crystal	case	method	remark	result
amorphous indium gallium zinc oxide with an atomic ratio of In:Ga:Zn = 3:1:1	O atom (bonded to 3 In; 2.83 Å from the defect) at an O vacancy (charge 0; the missing O was bonded to 2 In and 1 Ga; nearest metals In at 1.4 Å, Ga at 1.8 Å, In at 2.9 Å, In at 3.3 Å and Zn at 3.5 Å)	r2SCAN	not checked against measurements; a learned potential made the glass; includes a lasting rearrangement of the glass; with the core hole its sign may differ	O 1s BE shift (initial state only) vs. mean O BE of the defect-free film -0.21 eV; initial-state O 1s core-level binding energy shift relative to the same atom in the defect-free structure -0.02 eV
amorphous In-Ga-Zn oxide (In:Ga:Zn = 1:4:1)	O atom (bonded to 1 In and 2 Ga; 2.57 Å from the defect) at interstitial H (charge +1; as a hydroxyl; nearest metals Ga at 2.4 Å, In at 2.8 Å, Ga at 2.8 Å, Ga at 3.0 Å and In at 3.1 Å)	r2SCAN	not checked against measurements; a learned potential made the glass; without the cell's charged background, about 0.2 eV higher per unit of positive charge; with the core hole its sign may differ	O 1s BE shift (initial state only) vs. mean O BE of the defect-free film 0.49 eV; initial-state O 1s core-level binding energy shift relative to the same atom in the defect-free structure 0.18 eV
a-In<sub>2</sub>O<sub>3</sub>	O atom (bonded to 4 In; 3.86 Å from the defect) at an O vacancy (charge +2; the missing O was bonded to 3 In; nearest metals In at 2.3 Å, In at 2.3 Å, In at 2.6 Å, In at 3.0 Å and In at 3.5 Å)	r2SCAN	not checked against measurements; a learned potential made the glass; includes a lasting rearrangement of the glass; without the cell's charged background, about 0.2 eV higher per unit of positive charge; with the core hole its sign may differ	O 1s BE shift (initial state only) vs. mean O BE of the defect-free film -0.21 eV; initial-state O 1s core-level binding energy shift relative to the same atom in the defect-free structure 0.05 eV
amorphous In-Ga-Zn oxide (In:Ga:Zn = 5:1:6)	O atom (bonded to 2 In and 2 Zn; 3.47 Å from the defect) at an O vacancy holding two H (charge 0; as one H on metal and a hydroxyl; the missing O was bonded to 2 In and 1 Ga; nearest metals Ga at 1.9 Å, In at 2.3 Å, In at 2.5 Å, Zn at 3.2 Å and Zn at 3.8 Å)	r2SCAN	not checked against measurements; a learned potential made the glass; it may ionize in a larger cell; with the core hole its sign may differ	O 1s BE shift (initial state only) vs. mean O BE of the defect-free film 0.26 eV; initial-state O 1s core-level binding energy shift relative to the same atom in the defect-free structure -0.15 eV
amorphous indium gallium oxide with an atomic In:Ga ratio of 1:2	O atom (bonded to 1 In and 2 Ga; 3.19 Å from the defect) at an O vacancy holding one H (charge -1; as H on metal; the missing O was bonded to 2 Ga; nearest metals Ga at 1.4 Å, Ga at 1.7 Å, Ga at 2.6 Å, In at 2.9 Å and In at 3.5 Å)	r2SCAN	not checked against measurements; a learned potential made the glass; metals trap two of the electrons, and in HSE06 such forms are almost never as stable as charge +1; without the cell's charged background, about 0.2 eV higher per unit of positive charge; with the core hole its sign may differ	O 1s BE shift (initial state only) vs. mean O BE of the defect-free film 0.49 eV; initial-state O 1s core-level binding energy shift relative to the same atom in the defect-free structure 0.02 eV
amorphous indium zinc oxide with an atomic In:Zn ratio of 1:5	O atom (bonded to 1 In and 2 Zn; to 1 In and 3 Zn without the defect; 1.50 Å from the defect) at an O vacancy holding two H (charge +2; as one H on metal and a hydroxyl; the missing O was bonded to 4 Zn; nearest metals Zn at 1.7 Å, Zn at 2.0 Å, Zn at 2.2 Å, Zn at 2.6 Å and In at 3.1 Å)	r2SCAN	not checked against measurements; a learned potential made the glass; includes a lasting rearrangement of the glass; without the cell's charged background, about 0.2 eV higher per unit of positive charge; with the core hole its sign may differ	O 1s BE shift (initial state only) vs. mean O BE of the defect-free film -0.07 eV; initial-state O 1s core-level binding energy shift relative to the same atom in the defect-free structure -0.04 eV
amorphous indium gallium oxide with an atomic In:Ga ratio of 2:1	O atom (bonded to 4 In; 2.97 Å from the defect) at an O vacancy holding two H (charge +2; as one H on metal and a hydroxyl; the missing O was bonded to 2 In and 1 Ga; nearest metals Ga at 1.9 Å, In at 2.2 Å, In at 2.2 Å, In at 3.4 Å and In at 3.7 Å)	r2SCAN	not checked against measurements; a learned potential made the glass; without the cell's charged background, about 0.2 eV higher per unit of positive charge; with the core hole its sign may differ	O 1s BE shift (initial state only) vs. mean O BE of the defect-free film 0.09 eV; initial-state O 1s core-level binding energy shift relative to the same atom in the defect-free structure 0.01 eV
amorphous In-Ga-Zn oxide (In:Ga:Zn = 1:3:6)	O atom (bonded to 1 In, 1 Ga and 1 Zn; 2.76 Å from the defect) at an O vacancy holding one H (charge +1; as H on metal; the missing O was bonded to 1 In, 1 Ga and 2 Zn; nearest metals Zn at 1.9 Å, Zn at 2.0 Å, Ga at 2.4 Å, In at 2.4 Å and Zn at 2.9 Å)	r2SCAN	not checked against measurements; a learned potential made the glass; without the cell's charged background, about 0.2 eV higher per unit of positive charge; with the core hole its sign may differ	O 1s BE shift (initial state only) vs. mean O BE of the defect-free film 0.06 eV; initial-state O 1s core-level binding energy shift relative to the same atom in the defect-free structure 0.39 eV
amorphous indium gallium zinc oxide with an atomic ratio of In:Ga:Zn = 1:2:1	O atom (bonded to 2 In and 2 Ga; 3.04 Å from the defect) at an O vacancy holding one H (charge -1; as H on metal; the missing O was bonded to 1 In, 1 Ga and 1 Zn; nearest metals In at 1.6 Å, Zn at 1.9 Å, Ga at 2.1 Å, Ga at 3.1 Å and Ga at 3.3 Å)	r2SCAN	not checked against measurements; a learned potential made the glass; it may ionize in a larger cell; metals trap two of the electrons, and in HSE06 such forms are almost never as stable as charge +1; includes a lasting rearrangement of the glass; without the cell's charged background, about 0.2 eV higher per unit of positive charge; with the core hole its sign may differ	O 1s BE shift (initial state only) vs. mean O BE of the defect-free film 0.28 eV; initial-state O 1s core-level binding energy shift relative to the same atom in the defect-free structure 0.08 eV
amorphous In-Ga-Zn oxide (In:Ga:Zn = 1:1:2)	O atom (bonded to 3 In and 1 Zn; 3.08 Å from the defect) at an O vacancy (charge +2; the missing O was bonded to 4 In; nearest metals In at 2.3 Å, In at 2.4 Å, In at 2.4 Å, Zn at 2.8 Å and In at 3.3 Å)	r2SCAN	not checked against measurements; a learned potential made the glass; includes a lasting rearrangement of the glass; without the cell's charged background, about 0.2 eV higher per unit of positive charge; with the core hole its sign may differ	O 1s BE shift (initial state only) vs. mean O BE of the defect-free film 0.44 eV; initial-state O 1s core-level binding energy shift relative to the same atom in the defect-free structure 0.19 eV
amorphous Ga-Zn oxide (Ga:Zn = 1:2)	O atom (of a hydroxyl; neighbours Zn at 2.01 Å (which has 4 O), Zn at 2.04 Å (4 O), Zn at 2.05 Å (4 O); H at 0.969 Å; 0.97 Å from the defect) at interstitial H (charge +1; as a hydroxyl; nearest metals Zn at 2.4 Å, Zn at 2.5 Å, Zn at 2.6 Å, Zn at 3.2 Å and Zn at 3.2 Å)	r2SCAN	not checked against measurements; a learned potential made the glass; without the cell's charged background, about 0.2 eV higher per unit of positive charge; with the core hole its sign may differ	O 1s BE shift (initial state only) vs. mean O BE of the defect-free film 0.96 eV; initial-state O 1s core-level binding energy shift relative to the same atom in the defect-free structure 1.32 eV
amorphous indium gallium oxide with an atomic In:Ga ratio of 1:5	O atom (bonded to 2 In and 1 Ga; 3.51 Å from the defect) at interstitial H (charge -1; as a hydroxyl; nearest metals Ga at 2.3 Å, Ga at 2.8 Å, Ga at 2.8 Å, Ga at 2.8 Å and Ga at 3.2 Å)	r2SCAN	not checked against measurements; a learned potential made the glass; the structure isn't a minimum in HSE06; metals trap two of the electrons, and in HSE06 such forms are almost never as stable as charge +1; without the cell's charged background, about 0.2 eV higher per unit of positive charge; with the core hole its sign may differ	O 1s BE shift (initial state only) vs. mean O BE of the defect-free film -0.42 eV; initial-state O 1s core-level binding energy shift relative to the same atom in the defect-free structure -0.01 eV
amorphous In-Zn oxide (In:Zn = 5:1)	O atom (bonded to 3 In; 1.88 Å from the defect) at interstitial H (charge +1; as a hydroxyl; nearest metals In at 2.6 Å, In at 2.8 Å, In at 2.9 Å, In at 2.9 Å and In at 3.1 Å)	r2SCAN	not checked against measurements; a learned potential made the glass; without the cell's charged background, about 0.2 eV higher per unit of positive charge; with the core hole its sign may differ	O 1s BE shift (initial state only) vs. mean O BE of the defect-free film 0.27 eV; initial-state O 1s core-level binding energy shift relative to the same atom in the defect-free structure 0.40 eV
amorphous indium gallium oxide with an atomic In:Ga ratio of 1:1	O atom (bonded to 2 In and 2 Ga; 3.53 Å from the defect) at two interstitial H from a split H2 (charge 0; as one H on metal and a hydroxyl; the metals nearest to either H are In at 1.8 Å, Ga at 2.3 Å, In at 2.7 Å, In at 2.7 Å and In at 2.8 Å)	r2SCAN	not checked against measurements; a learned potential made the glass; with the core hole its sign may differ	O 1s BE shift (initial state only) vs. mean O BE of the defect-free film 0.36 eV; initial-state O 1s core-level binding energy shift relative to the same atom in the defect-free structure 0.17 eV
amorphous indium gallium zinc oxide with an atomic ratio of In:Ga:Zn = 5:1:3	O atom (bonded to 1 In and 3 Zn; 2.91 Å from the defect) at interstitial H (charge -1; as a hydroxyl; nearest metals Zn at 2.5 Å, Zn at 2.8 Å, In at 2.8 Å, In at 2.8 Å and Zn at 2.8 Å)	r2SCAN	not checked against measurements; a learned potential made the glass; it may ionize in a larger cell; metals trap two of the electrons, and in HSE06 such forms are almost never as stable as charge +1; includes a lasting rearrangement of the glass; without the cell's charged background, about 0.2 eV higher per unit of positive charge; with the core hole its sign may differ	O 1s BE shift (initial state only) vs. mean O BE of the defect-free film -0.15 eV; initial-state O 1s core-level binding energy shift relative to the same atom in the defect-free structure -0.12 eV
amorphous indium zinc oxide with an atomic In:Zn ratio of 1:2	O atom (bonded to 4 Zn; 3.32 Å from the defect) at interstitial H (charge -1; as a hydroxyl; nearest metals Zn at 2.3 Å, Zn at 2.4 Å, In at 2.8 Å, Zn at 3.0 Å and In at 3.0 Å)	r2SCAN	not checked against measurements; a learned potential made the glass; it may ionize in a larger cell; metals trap two of the electrons, and in HSE06 such forms are almost never as stable as charge +1; without the cell's charged background, about 0.2 eV higher per unit of positive charge; with the core hole its sign may differ	O 1s BE shift (initial state only) vs. mean O BE of the defect-free film -0.10 eV; initial-state O 1s core-level binding energy shift relative to the same atom in the defect-free structure 0.19 eV
amorphous gallium zinc oxide with an atomic Ga:Zn ratio of 2:1	O atom (bonded to 2 Ga and 1 Zn; 2.18 Å from the defect) at interstitial H (charge +1; as a hydroxyl; nearest metals Zn at 2.3 Å, Ga at 2.4 Å, Zn at 2.8 Å, Ga at 3.0 Å and Ga at 3.1 Å)	r2SCAN	not checked against measurements; a learned potential made the glass; without the cell's charged background, about 0.2 eV higher per unit of positive charge; with the core hole its sign may differ	O 1s BE shift (initial state only) vs. mean O BE of the defect-free film -0.33 eV; initial-state O 1s core-level binding energy shift relative to the same atom in the defect-free structure 0.10 eV
amorphous Ga-Zn oxide (Ga:Zn = 1:5)	O atom (bonded to 1 Ga and 3 Zn; 3.73 Å from the defect) at interstitial H (charge -1; as a hydroxyl; nearest metals Zn at 2.3 Å, Zn at 2.3 Å, Zn at 2.4 Å, Zn at 2.6 Å and Zn at 2.9 Å)	r2SCAN	not checked against measurements; a learned potential made the glass; it may ionize in a larger cell; metals trap two of the electrons, and in HSE06 such forms are almost never as stable as charge +1; includes a lasting rearrangement of the glass; without the cell's charged background, about 0.2 eV higher per unit of positive charge; with the core hole its sign may differ	O 1s BE shift (initial state only) vs. mean O BE of the defect-free film -0.21 eV; initial-state O 1s core-level binding energy shift relative to the same atom in the defect-free structure -0.08 eV
a-Ga<sub>2</sub>O<sub>3</sub>	O atom (bonded to 3 Ga; 2.26 Å from the defect) at interstitial H (charge +1; as a hydroxyl; nearest metals Ga at 2.4 Å, Ga at 2.4 Å, Ga at 2.5 Å, Ga at 2.5 Å and Ga at 2.6 Å)	r2SCAN	not checked against measurements; a learned potential made the glass; without the cell's charged background, about 0.2 eV higher per unit of positive charge; with the core hole its sign may differ	O 1s BE shift (initial state only) vs. mean O BE of the defect-free film 0.05 eV; initial-state O 1s core-level binding energy shift relative to the same atom in the defect-free structure 0.17 eV
amorphous indium gallium zinc oxide with an atomic ratio of In:Ga:Zn = 2:3:1	O atom (bonded to 2 In and 1 Ga; 3.91 Å from the defect) at an O vacancy holding two H (charge +2; as one H on metal and a hydroxyl; the missing O was bonded to 2 In and 2 Ga; nearest metals Ga at 1.9 Å, Ga at 2.4 Å, In at 2.5 Å, In at 3.0 Å and In at 3.4 Å)	r2SCAN	not checked against measurements; a learned potential made the glass; without the cell's charged background, about 0.2 eV higher per unit of positive charge; with the core hole its sign may differ	O 1s BE shift (initial state only) vs. mean O BE of the defect-free film 0.27 eV; initial-state O 1s core-level binding energy shift relative to the same atom in the defect-free structure 0.23 eV
amorphous indium zinc oxide with an atomic In:Zn ratio of 1:3	O atom (bonded to 1 In and 3 Zn; 2.88 Å from the defect) at interstitial H (charge -1; as a hydroxyl; nearest metals Zn at 2.4 Å, Zn at 2.7 Å, Zn at 2.7 Å, In at 2.8 Å and In at 2.9 Å)	r2SCAN	not checked against measurements; a learned potential made the glass; it may ionize in a larger cell; metals trap two of the electrons, and in HSE06 such forms are almost never as stable as charge +1; includes a lasting rearrangement of the glass; without the cell's charged background, about 0.2 eV higher per unit of positive charge; with the core hole its sign may differ	O 1s BE shift (initial state only) vs. mean O BE of the defect-free film 0.20 eV; initial-state O 1s core-level binding energy shift relative to the same atom in the defect-free structure -0.22 eV
amorphous indium gallium zinc oxide with an atomic ratio of In:Ga:Zn = 3:2:1	O atom (bonded to 1 In, 1 Ga and 2 Zn; 3.24 Å from the defect) at interstitial H (charge -1; as H on metal; nearest metals In at 1.8 Å, In at 1.9 Å, Zn at 3.0 Å, In at 3.2 Å and Ga at 3.2 Å)	r2SCAN	not checked against measurements; a learned potential made the glass; usually not the lowest form at this charge; includes a lasting rearrangement of the glass; without the cell's charged background, about 0.2 eV higher per unit of positive charge; with the core hole its sign may differ	O 1s BE shift (initial state only) vs. mean O BE of the defect-free film 0.67 eV; initial-state O 1s core-level binding energy shift relative to the same atom in the defect-free structure 0.16 eV
amorphous indium zinc oxide with an atomic In:Zn ratio of 2:1	O atom (neighbours In at 2.07 Å (which has 4 O), In at 2.15 Å (6 O), In at 2.24 Å (6 O), In at 2.30 Å (6 O)), non-defective cell, melt-quench realization 3	r2SCAN	not checked against measurements; a learned potential made the glass	O 1s BE shift (initial state only) vs. mean O BE of the defect-free film 0.30 eV
amorphous indium gallium zinc oxide with an atomic ratio of In:Ga:Zn = 2:1:2	O atom (bonded to 3 In and 1 Zn; 3.77 Å from the defect) at interstitial H (charge +1; as a hydroxyl; nearest metals Zn at 2.5 Å, Zn at 2.6 Å, In at 2.8 Å, In at 2.8 Å and In at 3.2 Å)	r2SCAN	not checked against measurements; a learned potential made the glass; includes a lasting rearrangement of the glass; without the cell's charged background, about 0.2 eV higher per unit of positive charge; with the core hole its sign may differ	O 1s BE shift (initial state only) vs. mean O BE of the defect-free film 0.66 eV; initial-state O 1s core-level binding energy shift relative to the same atom in the defect-free structure 0.19 eV
low-density a-InGaZnO<sub>4</sub> (ρ = 5.53 g/cm³)	O atom (bonded to 3 Ga; to 4 Ga without the defect; 2.17 Å from the defect) at an O vacancy with one H 4.3 Å away (charge +1; as H on metal; the missing O was bonded to 3 Ga and 1 Zn; the metals nearest to the vacant site are Ga at 2.1 Å, Zn at 2.2 Å, Ga at 2.4 Å, Ga at 2.5 Å and Ga at 3.1 Å)	r2SCAN	not checked against measurements; a learned potential made the glass; the structure isn't a minimum in HSE06; without the cell's charged background, about 0.2 eV higher per unit of positive charge; with the core hole its sign may differ	O 1s BE shift (initial state only) vs. mean O BE of the defect-free film 0.89 eV; initial-state O 1s core-level binding energy shift relative to the same atom in the defect-free structure 0.49 eV
amorphous Ga-Zn oxide (Ga:Zn = 5:1)	O atom (bonded to 3 Ga; 1.63 Å from the defect) at an O vacancy with two H 2.7 and 4.2 Å away (charge +2; as one H on metal and a hydroxyl; the missing O was bonded to 3 Ga; the metals nearest to the vacant site are Ga at 2.0 Å, Ga at 2.1 Å, Ga at 2.4 Å, Ga at 2.8 Å and Ga at 3.4 Å)	r2SCAN	not checked against measurements; a learned potential made the glass; without the cell's charged background, about 0.2 eV higher per unit of positive charge; with the core hole its sign may differ	O 1s BE shift (initial state only) vs. mean O BE of the defect-free film 0.79 eV; initial-state O 1s core-level binding energy shift relative to the same atom in the defect-free structure 0.29 eV
amorphous indium gallium oxide with an atomic In:Ga ratio of 3:1	O atom (bonded to 4 In; 2.72 Å from the defect) at interstitial H (charge -1; as a hydroxyl; nearest metals In at 2.5 Å, In at 2.5 Å, In at 2.8 Å, In at 3.0 Å and In at 3.3 Å)	r2SCAN	not checked against measurements; a learned potential made the glass; it may ionize in a larger cell; metals trap two of the electrons, and in HSE06 such forms are almost never as stable as charge +1; includes a lasting rearrangement of the glass; without the cell's charged background, about 0.2 eV higher per unit of positive charge; with the core hole its sign may differ	O 1s BE shift (initial state only) vs. mean O BE of the defect-free film 0.42 eV; initial-state O 1s core-level binding energy shift relative to the same atom in the defect-free structure -0.04 eV